Simulation summary

the gas-phase reaction LaCp2(iPr) → LaCp2 + iPr by ωB97M-V//PBE0-D3(BJ) (remark: not checked against measurements) → bond dissociation enthalpy at 298 K 248.9 kJ mol⁻¹, G(products) − G(reactants) at 298 K and 1 bar 192 kJ mol⁻¹, G(products) − G(reactants) at 500 K and 1 bar 152 kJ mol⁻¹, G(products) − G(reactants) at 700 K and 1 bar 114 kJ mol⁻¹
3C-silicon carbide (F-43m), Ag hopping between interstitial positions, path: the lowest for long-range travel, charge +1 by HSE06 (remark: a rival form or path lies close; not checked against measurements) → minimum eigenvalue of ΔP_ij = P_ij(saddle) − ⟨P_ij(ground state)⟩, averaged over orientations, P being the elastic dipole tensor (positive for expansion) -12.6 eV, second-largest eigenvalue of the migration dipole tensor P_sad − ⟨P_gs⟩, ground state averaged over its orientations, positive sign for dilation -4.9 eV, largest principal value of the saddle-point elastic dipole tensor relative to the orientationally averaged ground-state dipole tensor (positive for lattice expansion) 21.0 eV
P substituting for W at the coincidence interface of tetragonal WSi2(110) with Si-terminated 3C-SiC(111), one solute atom per 0.71 nm², matched at 4:9 surface cells, rotated by 0.2°, SiC strained by -1.7% and -2.5% by PBEsol (remark: the same calculation in r2SCAN missed its lab check; an idealized interface, with no sites tried inside the SiC) → Rice-Wang change in cleavage work per impurity atom (negative when embrittling), impurity left on the WSi2 side of the cleaved interface -1.38 eV
Si–N bond cleavage in SiH3–NHSiH3 (cluster model of H-rich nitride or polysilazane) by HF in aqueous solution, extra explicit waters: 3, etchant: 1 M, mechanism: associative by ωB97M-V/SMD//B3LYP-D4 (remark: this method missed its lab check) → free energy of the pre-reaction complex with respect to the isolated reactants at 25 °C 31.2 kJ mol⁻¹, activation free energy from the separated reactants to the first transition state (Si–F bond formation) at 25 °C 58.2 kJ mol⁻¹, free energy of the adduct intermediate relative to the isolated reactants at 25 °C -18.3 kJ mol⁻¹, G(TS2) − G(separated reactants) for the Si–N bond-breaking step at 25 °C -4.9 kJ mol⁻¹, free energy of the product complex with respect to the isolated reactants at 25 °C -15.8 kJ mol⁻¹
Be17Nb2 (R-3m), r2SCAN-optimized geometry by r2SCAN + spin-orbit coupling + Boltzmann transport with a constant mean free path (remark: the same calculation in r2SCAN missed its lab check) → single-band carrier concentration at 295 K from the absolute value of the mean R_H 2.09 ×10²² cm⁻³, Hall mobility μ_H at 295 K per nanometer of mean free path 1.96 cm²/(V s)
CF3C(O)CCO on Ir(211) by optB88-vdW//rev-vdW-DF2 (remark: the same calculation in rev-vdW-DF2 missed its lab check) → ΔE_form (ref. H2O(g), CH4(g), HF(g), H2(g)) 6.04 eV
bare Cu(111) slab, inhibitor layer of pinacolborane (bound by HBpin → BC6H12O2* + ½ H2), 1.48 nm² periodic slab model by r2SCAN+rVV10 (remark: this method missed its lab check on layers' densities and losses) → mean reaction energy of the molecules added between 0 and 0.7 per nm² -0.49 eV, mean reaction energy of the molecules added between 0.7 and 1.3 per nm² -0.57 eV, mean reaction energy of the molecules added between 1.3 and 2 per nm² -0.52 eV, mean reaction energy of the molecules added between 2 and 2.7 per nm² -0.51 eV, mean reaction energy of the molecules added between 2.7 and 3.4 per nm² 2.98 eV
the gas-phase ion-pair formation e⁻ + TaCl4(OiPr) → TaCl4⁻ + OiPr⁺ (rearranged) + e⁻ by r2SCAN-D4//ωB97X-D3(BJ) (remark: not checked against measurements; a ground state's spin is unsure) → E_th (thermochemical, 0 K) 8.15 eV
amorphous In-Zn oxide (In:Zn = 2:1), metal atom (of those within 4 Å) whose 1s level changes most at interstitial H (charge +1) by HSE06 ΔSCF on r2SCAN geometries (remark: not checked against measurements; a learned potential made the glass; without the cell's charged background, about 0.2 eV higher per unit of positive charge; some sites include a lasting rearrangement of the glass) → mean In 3d core-level binding-energy shift over 4 In sites (relative to the In mean in the defect-free film) 0.00 eV, ΔE_B(In 3d) relative to the In average in the defect-free film (minimum of 4 In sites) -0.24 eV, In 3d chemical shift with respect to the average In 3d binding energy in the defect-free film, highest of 4 sites where that atom is indium 0.22 eV, mean Zn 2p core-level binding-energy shift over 4 Zn sites (relative to the Zn mean in the defect-free film) 0.22 eV, ΔE_B(Zn 2p) relative to the Zn average in the defect-free film (minimum of 4 Zn sites) -0.05 eV, Zn 2p chemical shift with respect to the average Zn 2p binding energy in the defect-free film, highest of 4 sites where that atom is zinc 0.47 eV
amorphous SiO2 film with Mo(110) top and bottom electrodes and 1.8 × 10¹⁴ cm⁻² of extra oxygen, Si atom (bonded to 3 O at 1.66 to 1.67 Å and 1 Mo at 2.62 Å; 2.1 Å into the amorphous SiO2 from the electrode's outer plane) in a stack by r2SCAN ΔSCF (remark: atoms' shifts narrowly missed their lab check; one small model of the interface; the stack has a lower, rebuilt form; the oxide's binding energies are probably too high) → Si 2p BE (vs. E_F, calibrated to one measured line) 101.57 eV
hydrogen-terminated Si(001) 2×1 surface, gain peak (mostly the antisymmetric stretch of H bonded to Ge and Si) in the infrared difference spectrum (after less before, reacting groups only, field normal to the surface, 20 cm-1 line width) of the step H* + H* → H2(g) (with both atoms from the first of two neighbouring top atoms that aren't dimerised (SiH-H and GeH-H); each site atom also has an outer H), slab model with a cell area of 2.4 nm² by r2SCAN+rVV10 (remark: not checked against measurements; this method's intensities are noisy on Si and Ge, and weak ones by twofold or more; the product may have lower forms) → increase in infrared intensity per cell (equivalent single line of the same height) 7.4 km/mol
F at the coincidence interface of Ir(111) with Al-terminated α-Al2O3(0001), one solute atom per 0.77 nm², matched at 3:1 surface cells, rotated by 30°, Al2O3 strained by -1.1% and -1.1% by PBEsol (remark: not checked against measurements; an idealized interface, with no sites tried inside the Al2O3; the cell's two interfaces act on each other across the thin layer) → solute binding energy at the most stable site relative to a substitutional site in bulk Ir, negative if bound -2.11 eV
gas-phase formation of NbClF4 and SiH2ClF from NbF5 and SiH2Cl2 via ligand exchange by transition-state theory with Eckart tunneling on ωB97M-V//ωB97X-D3(BJ) (remark: not checked against measurements) → log10(k_∞/cm³ molecule⁻¹ s⁻¹) at 100 °C -20.5, log10(k_∞/cm³ molecule⁻¹ s⁻¹) at 200 °C -19.2, log10(k_∞/cm³ molecule⁻¹ s⁻¹) at 300 °C -18.4, log10(k_∞/cm³ molecule⁻¹ s⁻¹) at 400 °C -17.7
hexagonal gallium nitride, H interstitial adjacent to the H interstitial (H_i–H_i), 0 charge state, C_3v configuration by RPBE at r2SCAN's lattice → H–H bond length at the defect 0.736 Å
FSG (SiOF) with 7 at.% F (modeled as Si36F8O68), one triplet O2 molecule, single-cell bottleneck, ring: 9 Si + 9 O, centre to nearest atom of unperturbed glass: 1.72 Å, shortest contact: O–F 2.45 Å by r2SCAN+rVV10 (remark: the glass is a bond-switching model; the search can miss sites where the gas takes an electron or reacts) → site-to-site jump distance across the barrier 1.4 Å, maximum displacement of any glass atom between the initial and final states of the hop 0.7 Å, energy barrier for that single jump from its higher-energy side at coarser settings 0.11 eV, migration energy E_m for that individual jump from its deeper side, computed with coarser settings 0.13 eV
the reaction CH3NH2* → CH3NH* + H* on Mo(111) by harmonic transition-state theory on r2SCAN+rVV10//rev-vdW-DF2 (remark: the same calculation in rev-vdW-DF2 missed its lab check on barriers) → decadic logarithm of the forward rate coefficient in s⁻¹ at 200 °C 5.8, decadic logarithm of the forward rate coefficient in s⁻¹ at 300 °C 7.0, decadic logarithm of the forward rate coefficient in s⁻¹ at 400 °C 7.8, base-10 logarithm of the per-site reverse rate constant in s⁻¹ at 300 °C and unit coverages -0.8, log₁₀ of the surface reaction probability per collision from the gas phase at 300 °C 0.0
molybdenum monocarbide (MoC) (P-6m2), Al impurity, rich conditions defined by equilibrium with the elemental solids or by vacancy formation energies falling to zero, other intermetallic or compound phases disregarded by PBEsol on r2SCAN geometries (remark: not checked against measurements) → equilibrium interstitial diffusion activation energy Q in the Mo-rich limit, measured from its lowest-energy site 4.46 eV, equilibrium interstitial diffusion activation energy Q in the C-rich limit, measured from its lowest-energy site 4.91 eV
single Si_Al defect 2.9 Å beneath the Al-terminated NiAl(100) surface by r2SCAN+rVV10 on rescaled rev-vdW-DF2 geometries (remark: the same calculation in rev-vdW-DF2 missed its lab check on pure metals) → energy change on moving the impurity to this site from an equivalent site 5.7 Å below the surface 0.15 eV
monoclinic (P21/c) Hf0.5Zr0.5O2 with Ca on 3.12% of the cation sites and compensating vacancies on 1.56% of the O sites, clamped to the polar phase's (001) plane at +2% biaxial strain, in its own lowest orientation, one quasi-random Zr16Hf15CaO63 cell by HSE06 on r2SCAN+rVV10 geometries (remark: not checked against measurements) → offset of the highest occupied level from that of the polar Pca2_1 film, aligned at the anions 0.06 eV, E_CBM − E_CBM(polar Pca21 film), aligned at the anions 0.34 eV
gaseous La(SMe)3, name: tris(methanethiolato)lanthanum by ωB97M-V//ωB97X-D3(BJ) → contribution of lanthanum 5d atomic orbitals to the molecular orbital holding the excess electron in the relaxed anion 46 %, contribution of lanthanum 6s atomic orbitals to the molecular orbital holding the excess electron in the relaxed anion 38 %, proportion of the additional electron's orbital in the relaxed negative ion not described by the free atoms' occupied shells 13 %, excess-electron orbital RMS radius (optimised anion) 2.5 Å
6-atom Mo nanocluster on β-Si3N4(10-10) whose surface holds 4.5 NH2 and 4.5 NH per nm², energetically preferred 3D or upright adsorption geometry by r2SCAN+rVV10 (remark: may include a change of the surface itself) → minimum Mo-Mo interatomic distance in the cluster 2.23 Å, minimum distance to surface N atoms 2.27 Å, Bader charge transfer from the cluster to the support (positive when the cluster loses electrons) 0.19 e, net spin magnetisation of the cluster by Hirshfeld partitioning 0.0 Bohr magnetons, adhesion energy relative to the free cluster frozen in its supported geometry (positive = bound) 5.07 eV
cubic indium oxide, native O interstitial adjacent to In-site Mo (O_i–Mo_In), charge +3, C1 symmetry, atom: the defect's O, with 1 O, 1 Mo and 1 In as neighbours by r2SCAN (remark: the defect has a further local mode, which wasn't calculated) → Einstein frequency along the stiffest axis (all other atoms fixed) 710 cm⁻¹, middle principal Einstein frequency of the atom with the rest of the lattice held fixed 503 cm⁻¹, Einstein wavenumber along the softest principal axis (all other atoms fixed) 305 cm⁻¹
O-site N dopant in amorphous InGaZnO (In/Ga/Zn = 3/1/1), site: O, original bonds: In 2.10/2.18/2.23/2.40 Å, Fermi level: CBM, reference states: ½N2 and ½O2 by HSE06 (relaxed in HSE06) (remark: a learned potential made the glass; not checked against measurements, and a related check on crystals missed; one site in one model) → charged-state formation energy (q = +1) 6.05 eV, charged-state formation energy (q = -1) 3.77 eV
gas-phase reaction WF6 + SiH3OH → W(OSiH3)F5 + HF, second reactant: a molecular model of a lone silanol, in its smallest model; surface modeled: silica by PBE0-D3(BJ)//ωB97X-D3(BJ) (remark: not checked against measurements) → enthalpy of the singlet transition state relative to the separated reactants at 298 K 54.6 kJ mol⁻¹
a layer of atomic H on the Ru(0001) surface, 15.7 H atoms/nm² by rev-vdW-DF2 (remark: this method missed its lab check on pure metals) → mean adsorption energy per H atom (H taken from gaseous ½ H2, negative if exothermic) -0.55 eV
HCl on Mo/N-terminated β-Mo2N(001) by rev-vdW-DF2 (remark: this method missed its lab check on binding energies; some starts fell apart, so it may be short-lived) → harmonic ΔG_ads at 200 °C, 10 Pa 0.53 eV, harmonic ΔG_ads at 300 °C, 10 Pa 0.72 eV, harmonic ΔG_ads at 400 °C, 10 Pa 0.92 eV
OH-terminated α-cristobalite SiO2(101) bearing 4.9 single Si–OH groups per square nanometer, Si atom (in a molecule with no bond to the surface; bonded to N and 3 C) of intact adsorbed SiMe3(NMe2), areal coverage of 0.61 per square nanometer by PBEsol ΔSCF on r2SCAN+rVV10 geometries (remark: its lab check passed, but had no case like this) → Si 2p3/2 XPS peak position on a binding-energy scale zeroed at the adsorbate-free surface's vacuum level and calibrated with one measured line 106.08 eV, binding energy offset of the silicon 2p3/2 photoemission peak from the substrate's own peak -2.32 eV
Sc adatom layer on Al3Sc(111) terminated by both Al and Sc atoms, periodic surface cell of 1.16 square nanometres by rev-vdW-DF2 (remark: lies above a mixture of thinner and denser layers in rev-vdW-DF2; the program warned about an electronic state) → work function at an adsorbate density of 3.4 nm⁻² 3.30 eV, mean atoms-in-molecules (Bader) net charge per adsorbate at 3.4 per square nanometre 0.68 e, work function at an adsorbate density of 5.2 nm⁻² 3.26 eV, mean atoms-in-molecules (Bader) net charge per adsorbate at 5.2 per square nanometre 0.66 e
an isolated pair of neutral Mg and Os atoms, lowest electronic state found, the interaction energy over the bare nuclei's repulsion by scalar-relativistic r2SCAN (remark: not checked against measurements) → ratio of the interatomic potential to the unscreened nuclear Coulomb repulsion at 0.6 Å 0.0332, ratio of the interatomic potential to the unscreened nuclear Coulomb repulsion at 0.7 Å 0.0228, ratio of the interatomic potential to the unscreened nuclear Coulomb repulsion at 0.8 Å 0.0161
cubic aluminum antimonide, F interstitial (F_i) by DD-RSH-CAM (remark: a lower state may be missing; this method missed its lab check) → q_max (stable charge states) 1 e, minimum stable charge q_min -1 e
I + Lu system (two neutral atoms in free space), lowest unrestricted SCF solution located by scalar-relativistic CCSD(T) (remark: unlike r2SCAN's) → 2M_S at R = 0.4 Å 2, 2M_S at R = 1 Å 0.00, 2M_S at R = 1.2 Å 2, 2M_S at R = 1.3 Å 2, 2M_S at R = 1.6 Å 0.00
splitting of chemisorbed HN(CH3)2 into adsorbed N(CH3)2 and a hydrogen adatom on Al-terminated RuAl(100) by r2SCAN+rVV10//rev-vdW-DF2 (remark: the same calculation in rev-vdW-DF2 missed its lab check) → activation energy from the adsorbed reactant 1.07 eV, transition-state energy referenced to the vapor-phase reactant -0.15 eV